formula & measured & functional & remark & result \\
\hline
ReSi contact to Si(110) & - & r2SCAN with HSE06 band edges & - & n-type SBH 0.562 eV; p-type SBH 0.557 eV \\
fcc Cu(100) contact on monoclinic HfZrO4(001) [ferroelectric hafnia (100)] & - & r2SCAN+rVV10 with HSE06 band edges & this method failed a lab check: a barrier's change between two metals on one substrate & n-type SBH 1.34 eV; p-type SBH 4.38 eV \\
TiSi contact to InP(100) & - & r2SCAN with HSE06 band edges & this method failed a lab check: a barrier's change between two contacts on one III–V crystal; this method failed a lab check: a barrier's change between two nitrides or other such compounds on Si or Ge & n-type SBH 0.324 eV; p-type SBH 1.01 eV \\
NiSi contact to AlSb(110) & - & r2SCAN with HSE06 band edges & this method failed a lab check: a barrier's change between two contacts on one III–V crystal; this method failed a lab check: a barrier's change between two nitrides or other such compounds on Si or Ge & n-type SBH 0.883 eV; p-type SBH 0.688 eV \\
amorphous Ta0.8Ba0.2O2.2 on GaN & - & r2SCAN with hybrid band edges & a learned potential made the glass; this method failed a lab check: barrier for electrons & conduction-band edge of the insulator above that of the semiconductor 1.45 eV \\
L10 MnPt(101) contact on tetragonal MgF2(101) & - & r2SCAN+rVV10 with HSE06 band edges & this method failed a lab check: a barrier's change between two metals on one substrate & n-type SBH 3.55 eV; p-type SBH 6.08 eV \\
In(101) on Al2O3(01−12) (corundum structure) & - & r2SCAN+rVV10 with HSE06 band edges & - & n-type SBH 3.60 eV \\
hexagonal Re(0001) contact on orthorhombic Sr3GeO(100) & - & r2SCAN+rVV10 with HSE06 band edges & this method failed a lab check: a barrier's change between two metals on one substrate & n-type SBH 0.722 eV; p-type SBH -0.0642 eV \\
cubic Ca(100) contact on chalcopyrite CaGeN2(001) & - & r2SCAN+rVV10 with HSE06 band edges & this method failed a lab check: a barrier's change between two metals on one substrate & n-type SBH 2.07 eV; p-type SBH 1.94 eV \\
bcc Nb(100) contact on hexagonal ScAl3C3(10-10) & - & r2SCAN+rVV10 with HSE06 band edges & this method failed a lab check: a barrier's change between two metals on one substrate & n-type SBH 0.216 eV; p-type SBH 0.514 eV \\
Cmcm Pd3Te2(010) on P63/mmc ScAl3C3(0001) & - & r2SCAN+rVV10 with HSE06 band edges & this method failed a lab check: a barrier's change between two metals on one substrate & n-type SBH 0.793 eV; p-type SBH -0.0629 eV \\
I4/mmm TiAl3(101) on Fm-3m BaS(100) & - & r2SCAN+rVV10 with HSE06 band edges & this method failed a lab check: a barrier's change between two metals on one substrate & n-type SBH 0.312 eV; p-type SBH 2.75 eV \\
R-3m PdCoO2(0001) on P63mc AlN(11-20) & - & r2SCAN+rVV10 with HSE06 band edges & this method failed a lab check: a barrier's change between two metals on one substrate & n-type SBH 3.65 eV; p-type SBH 2.00 eV \\
orthorhombic TiSi(001) contact on SnSe(100) (Pnma) & - & r2SCAN+rVV10 with HSE06 band edges & this method failed a lab check: a barrier's change between two metals on one substrate & n-type SBH -0.152 eV; p-type SBH 1.13 eV \\
cubic Fe(111) contact on rhombohedral RbSmO2(0001) & - & r2SCAN+rVV10 with HSE06 band edges & this method failed a lab check: a barrier's change between two metals on one substrate; 4f levels left out & n-type SBH 4.16 eV; p-type SBH 0.724 eV \\
NiAl(110) on Mg-ended KMgF3(001) (cubic perovskite structure) & - & r2SCAN+rVV10 with HSE06 band edges & - & n-type SBH 4.24 eV \\
Fm-3m TiN(100) on P4/mmm K2PdCl4(001) & - & r2SCAN+rVV10 with HSE06 band edges & this method failed a lab check: a barrier's change between two metals on one substrate & n-type SBH 1.03 eV; p-type SBH 2.02 eV \\
MoSe2 monolayer on a NiTe2 electrode & - & r2SCAN+rVV10 with HSE06 band edges & this method failed a lab check: a barrier's change between two contacts, against spectra & n-type SBH 0.807 eV; p-type SBH 0.998 eV \\
P63/mmc Re(0001) on R-3c Cr2O3(0001) & - & r2SCAN+rVV10 with HSE06 band edges & this method failed a lab check: a barrier's change between two metals on one substrate & n-type SBH 1.30 eV; p-type SBH 3.24 eV \\
cubic TiIr3(110) contact on perovskite LaRhO3(100) & - & r2SCAN+rVV10 with HSE06 band edges & this method failed a lab check: a barrier's change between two metals on one substrate & n-type SBH 1.14 eV; p-type SBH 1.00 eV \\
C15 YPt2(110) contact on wurtzite-derived Zn2PN3(100) & - & r2SCAN+rVV10 with HSE06 band edges & this method failed a lab check: a barrier's change between two metals on one substrate & n-type SBH 2.29 eV; p-type SBH 1.92 eV \\
hexagonal Pt2B(0001) contact on monoclinic HfZrO4(102) [ferroelectric hafnia (210)] & - & r2SCAN+rVV10 with HSE06 band edges & this method failed a lab check: a barrier's change between two metals on one substrate & n-type SBH 2.61 eV; p-type SBH 3.11 eV \\
Fm-3m Pd(100) on Pm-3m BaZrO3(100) & - & r2SCAN+rVV10 with HSE06 band edges & this method failed a lab check: a barrier's change between two metals on one substrate & n-type SBH 2.21 eV; p-type SBH 2.47 eV \\
fcc Al(111) contact on orthorhombic Cs2S3(010), lattice match 4 & - & r2SCAN+rVV10 with HSE06 band edges & this method failed a lab check: a barrier's change between two metals on one substrate & n-type SBH 1.35 eV; p-type SBH 1.06 eV \\
C49 ZrSi2(001) contact on trigonal HfSe2(0001) & - & r2SCAN+rVV10 with HSE06 band edges & this method failed a lab check: a barrier's change between two metals on one substrate & n-type SBH 0.188 eV; p-type SBH 0.811 eV \\
Pnma Ni2Si(100) on R-3m YOF(01-12) & - & r2SCAN+rVV10 with HSE06 band edges & this method failed a lab check: a barrier's change between two metals on one substrate & n-type SBH 2.56 eV; p-type SBH 4.09 eV \\
cubic TiN(100) contact on orthorhombic CsO(011) & - & r2SCAN+rVV10 with HSE06 band edges & this method failed a lab check: a barrier's change between two metals on one substrate & n-type SBH 2.43 eV; p-type SBH 0.794 eV \\
cubic YSe(100) contact on cubic TiPtSn(100) & - & r2SCAN+rVV10 with HSE06 band edges & this method failed a lab check: a barrier's change between two metals on one substrate & n-type SBH 0.672 eV; p-type SBH 0.533 eV \\
D022 NbGa3(001) contact on TiO2(112) (I4_1/amd) & - & r2SCAN+rVV10 with HSE06 band edges & this method failed a lab check: a barrier's change between two metals on one substrate & n-type SBH 0.262 eV; p-type SBH 3.33 eV \\
hexagonal Cd(0001) contact on cubic Lu2O3(110) & - & r2SCAN+rVV10 with HSE06 band edges & this method failed a lab check: a barrier's change between two metals on one substrate & n-type SBH 2.30 eV; p-type SBH 3.42 eV \\
monolayer α-In2Se3 (tetrahedral In down) on Nb2CS2 & - & r2SCAN+rVV10 with HSE06 band edges & this method failed a lab check: a barrier's change between two contacts, against spectra & n-type SBH 1.31 eV; p-type SBH 0.224 eV \\
TiN(001) deposited on polar orthorhombic hafnia-type ZrO2(110) & TiN on ZrO2: Schottky barrier for electrons = 2 eV (film, in ZrO2/SrO/ZrO2 capacitor stack, approximate, internal photoemission) & r2SCAN+rVV10 with HSE06 band edges & - & n-type SBH 1.58 eV \\